Computed values

## clean GaN(10-10) surface, surface Ga atom (bonded to 3 N, and to O of the adsorbate; level with the adsorbate-free surface's top heavy atom) beside intact adsorbed HCOOH, coverage 1.01 per nm²
HSE06 ΔSCF on r²SCAN+rVV10 geometries results
remark: its lab check passed, but had no case like this; at best metastable, as a reacted form is lower
ΔBE(Ga 2p3/2) vs. the substrate peak: 0.42 eV

## clean GaAs(110) surface, surface Ga atom (bonded to 3 As, and to As of the adsorbate; 0.5 Å below the adsorbate-free surface's top heavy atom) beside intact adsorbed AsH3, coverage 0.74 per nm²
r²SCAN on r²SCAN+rVV10 geometries results
Bader effective charge of gallium in the ground state: 0.68 e
Bader atomic charge q(Ga) in the core-hole final state, hole charge counted: 0.60 e

## amorphous Ga-Zn oxide (Ga:Zn = 1:5), O atom (bonded to 1 Ga and 2 Zn; 3.92 Å from the defect) at interstitial H (charge -1; as H on metal; nearest metals Zn at 1.5 Å, Zn at 2.0 Å, Zn at 2.7 Å, Zn at 2.8 Å and Zn at 3.0 Å)
LAK on r²SCAN geometries results
remark: such values missed their lab check; a learned potential made the glass; usually not the lowest form at this charge
¹⁷O C_Q: 3.75 MHz

## W substituting for Mo at the tetragonal MoSi2(110)/Ti-terminated TiN(111) coincidence interface, one solute atom per 0.71 nm², matched at 4:9 surface cells, rotated by 0.1°, TiN strained by 0.9% and 0.6%
RPBE results
remark: the same calculation in r2SCAN missed its lab check; an idealized interface, with no sites tried inside the TiN; the conductor would break within itself first
Rice-Wang strengthening energy per solute atom (positive = strengthening, negative = embrittling), solute remaining on the TiN surface: 3.76 eV

## amorphous In-Ga-Zn oxide (In:Ga:Zn = 10:1:1), O atom (bonded to 3 In and 1 Zn at 2.03 to 2.28 Å), defect-free, quenched sample 6
HSE06 on r²SCAN geometries results
remark: such values missed their lab check; a learned potential made the glass
¹⁷O C_Q: -2.94 MHz

## oxygen vacancy in amorphous In–Sn–Zn–O (In:Sn:Zn = 3:1:2), mean over sites
HISS results
remark: a learned potential made the glass; not checked against measurements
minimum activation energy for a single vacancy jump, charge state +2: 0.72 eV

## 4H-SiC (space group P63mc), P on C's site next to P on Si's site, on the hexagonal site of C and the quasi-cubic site of Si, net spin 0 μB at charge +2 and 1 μB at charge +1
HSE06 + one-dimensional multiphonon theory results
remark: one charge is never the lowest (negative U); the pair isn't bound at some charges; from an extrapolated curve; near or past the s-wave limit, so it only shows fast capture; such values missed their lab check badly, and real capture can be far faster
direct nonradiative multiphonon electron capture cross section at T = 300 K, initial charge state +2: 2.9e-13 cm²
direct nonradiative multiphonon electron capture cross section at T = 150 K, initial charge state +2: 5.2e-13 cm²
direct nonradiative multiphonon electron capture cross section at T = 450 K, initial charge state +2: 2.2e-13 cm²
direct multiphonon electron capture coefficient at 300 K for the defect in charge state +2: 5.7e-06 cm³/s
apparent activation energy for thermally activated electron capture, from σ_n(T) near 300 K, capture at charge +2: -0.02 eV

## isolated (0001)-oriented La2O3 film with 6 cation layers, taken from the hexagonal P-3m1 structure, indexed on a 3.9 × 3.9 × 6.1 Å cell, 2×2 cell, bare, doped with 1 Y for La per 53 Å² cell, dopants in the middle layers
r²SCAN+rVV10 results
remark: not checked against measurements
solution energy (taking up bixbyite Y2O3 and giving off hexagonal La2O3): 0.349 eV per Y
magnitude of the doping-induced change in the vacuum-level step: 0.12 eV

## polar orthorhombic (Pca21) Hf0.5Zr0.5O2 with Sr on 6.25% of the cation sites and compensating vacancies on 3.12% of the O sites, (001) film at +2% biaxial strain, one quasi-random Hf15Zr15Sr2O62 cell, uniform polarization reversal through the tetragonal structure
HSE06 on r²SCAN+rVV10 geometries results
remark: not checked against measurements; the tetragonal structure is distorted; the reversed state isn't stable
kinetic barrier to reach the tetragonal polymorph: 18.9 meV per formula unit

## a-Ga-Zn-O (cation ratio Ga:Zn = 1:1), O atom (bonded to 1 Ga and 2 Zn; 3.74 Å from the defect) at an O vacancy holding one H (charge +1; as H on metal; the missing O was bonded to 1 Ga and 2 Zn; nearest metals Zn at 1.6 Å, Zn at 1.9 Å, Ga at 2.8 Å, Ga at 3.2 Å and Ga at 3.4 Å)
HSE06 on r²SCAN geometries results
remark: such values missed their lab check; a learned potential made the glass; includes a lasting rearrangement of the glass
¹⁷O C_Q: 4.45 MHz

## a single V adatom on bare RuAl(110)
RPBE results
remark: the same calculation in r2SCAN+rVV10 missed its lab check on barriers; functionals disagree on its spin
E_d (hopping, easiest direction): 1.078 eV
E_d (hopping, second easiest direction): 1.094 eV

## electron-attachment-induced cleavage of vapor-phase Si2Br6 into neutral SiBr3SiBr2 and the atomic bromine anion, parent molecule: hexabromodisilane
CCSD(T)//ωB97X-D3(BJ) results
remark: not checked against measurements
reaction threshold energy from thermochemistry at 0 K: 0.51 eV

## Cl added to a Si dangling bond backed by two C and one N, near the interface between nitrided SiO2 and the (11-20) face of 4H-SiC, 0.7 Å into the 4H-SiC from interface 1
HISS results
remark: one site in one model; the site was built around H, so may be tight; a lower structure may be missing; includes a wider rearrangement of the stack; not checked against measurements
dissociation energy for release of a free Cl atom, defect charge q = 0 in both initial and final states: 4.85 eV
binding energy relative to an isolated Cl atom (positive if bound) with the Fermi level at the 4H-SiC valence band maximum: 3.21 eV
Cl removal energy referenced to the free atom at E_F = (E_c + E_v)/2 of 4H-SiC (positive if bound): 4.85 eV
binding energy relative to an isolated Cl atom with the Fermi level at the conduction band minimum of 4H-SiC (positive = bound): 4.40 eV

## interstitial B in amorphous Pd80Si20, relaxed from the largest voids, mean over sites
RPBE on r²SCAN geometries results
remark: not checked against measurements; a learned potential made the glass
dissolution energy relative to bulk B: -0.22 eV
dissolution energy at the saddle point of the lowest-barrier hop, relative to bulk B: 0.30 eV

## aluminium nitride, Mn_Al center, net spin 4 μB at charge 0 and 5 μB at charge -1
DFT-r2SCAN results
configuration coordinate displacement ΔQ for the 0/-1 transition: 1.14 amu^½ Å
ΔR_max between charge states 0 and -1: 0.19 Å

## hafnium zirconate (space group Pc), Al_Hf-Al_Zr associate, polar orthorhombic phase, Hf and Zr in alternate (001) planes, charge -1, spin 1/2, about C1 symmetry, nucleus: Hf with 7 O at 2.00 to 2.42 Å, 2.42 Å from the atom with the most spin
DD-PBE0 on HSE06 geometries results
remark: this charge is never the stable one; the isotropic part lacks core polarization
isotropic hyperfine coupling constant of ¹⁷⁷Hf: -10.7 MHz
axial part (A∥ − A_iso)/2 of the ¹⁷⁷Hf hyperfine tensor: -0.36 MHz